thiospinel ZnCo2S4
functional: mBJ
calculated band gap: 1.61 eV